Calculated properties

bare Ru(0001), reaction Hf(NEtMe)4 → C12H31HfN4* + H* (by C-H scission; Hf(NEtMe)4 = tetrakis(ethylmethylamido)hafnium) at a full inhibitor layer of bis(dimethylamino)dimethylsilane (bound by SiMe2(NMe2)2 → SiC6H17N2* + ½ H2; 1.9 per nm²), less one molecule per cell,, 1.57 nm² cell; r2SCAN+rVV10; Bader charge of the reacting Ru atom at the transition state -0.01 e; Bader charge of the reacting C atom at the transition state 0.53 e; Bader charge of the reacting H atom at the transition state -0.21 e